Computed values

r²SCAN run on rhombohedral Bi2Au3Li (R-3m) finished: formation enthalpy = -0.14 eV atom⁻¹
r²SCAN+rVV10 run on Cs3Sb2Br9 (P-3m1) finished: calculated Kane energy at the minimum direct band gap = 2.20 eV
r²SCAN run on NaLi3H4 (P4/mmm) finished: formation enthalpy = -0.38 eV atom⁻¹
r²SCAN+rVV10 run on YAgSe2 (R-3m) finished: net spin moment = 0.00 μB/atom
r²SCAN+rVV10, for the best-conducting or the mean polarisation run on tetragonal TlCs2Po6 (I4/mmm) finished: lowest plasmon energy for the most conductive or the average polarisation = 10.21 eV
r²SCAN+rVV10 run on orthorhombic Ga4Zn4Ca7 (Immm) finished: average volume per atom = 24.6 Å^3/atom
r²SCAN run on rhombohedral GaNb3B4 (R-3m) finished: average volume per atom = 11.3 Å^3/atom
r²SCAN+rVV10 run on orthorhombic BC2N (Amm2) finished: net spin moment = 0.00 μB/atom
HSE run on monoclinic BaN6 (P21/m) finished: average volume per atom = 16.5 Å^3/atom
r²SCAN run on tetragonal Li5H (I4/mmm) finished: net spin moment = 0.00 μB/atom
r²SCAN+rVV10 run on tetragonal NiS (P4/nmm) finished: formation enthalpy = -0.34 eV atom⁻¹; vs expt.: NiS (millerite, R3m): formation enthalpy -82 kJ/mol (298.15 K)
r²SCAN+rVV10, for the best-conducting or the mean polarisation run on hexagonal CaAs (P63/mmc) (remark: above a zero of ε1 at 4.34 eV that is too damped to count) finished: lowest plasmon energy for the most conductive or the average polarisation = 6.62 eV
GW (G₀W₀@r²SCAN) run on TlSbS2 (Pm), start: r²SCAN finished: calculated E_gap = 1.13 eV; vs expt.: TlSbS2 (P-1): band gap 1.56 eV (300 K, indirect, reflectivity)
r²SCAN, for the best-conducting or the mean polarisation run on In4Sn (R3m), wavelength: 633, thickness: 10 finished: lowest plasmon energy for the most conductive or the average polarisation = 11.70 eV
r²SCAN run on rhombohedral TlSCN (R3m) finished: net spin moment = 0.00 μB/atom
DD-r²SCANH with spin-orbit coupling run on La2BeO4 (Pnma) finished: lowest direct band-to-band transition energy minus band gap in DD-r2SCANH = 0.00 eV
r²SCAN+rVV10 run on CdCl2 (R-3m) finished: min ω_opt(Γ) = 136 cm-1, maximum zone-center phonon frequency with LO-TO splitting = 238 cm-1, lowest principal value of static ε_r = 3.86
phonons alone in r²SCAN, at 300 K run on tetragonal PdAcSi3 (I4mm) finished: electronic mean free path ℓ at T = 300 K calculated with r²SCAN = 11.3 nm
r²SCAN+rVV10 run on rhombohedral Ga2Se3 (R3m) finished: maximum eigenvalue of the hole effective-mass tensor = 7.91 mₑ, separation ΔE between the top valence band and the next lower band at the hole band edge = 0.52 eV, minimum energy separation to the next conduction band for states near the CBM = 0.90 eV, closest approach in energy of the top valence band to the next lower band around the VBM = 0.24 eV, mean valence-band hole mass parallel to the layers = 0.41 mₑ
vdW-DF3-opt2 run on 6R-PbI2 finished: mass per unit volume = 6.05 g/cc, energy relative to competing phases = -623 meV/atom; vs expt.: PbI2 (P-3m1): density 6.12 g/cm³ (specific gravity)
r²SCAN run on tetragonal InBAs2 (I-42d) finished: mass per unit volume = 5.76 g/cc, energy relative to competing phases = 188 meV/atom, atomization energy per atom = 3.65 eV atom⁻¹
r²SCAN+rVV10 run on Li6TeO6 (R-3) finished: static dielectric constant ε_0 = 10.8
PBEsol, from the optical spectrum run on tetragonal PdMgCa (P4/nmm), wavelength: 800, thickness: 10 finished: ħω_p (Drude) = 4.51 eV
r²SCAN+rVV10 run on monoclinic AgLiAs2Te4 (C2/m) finished: energy relative to competing phases = 35 meV/atom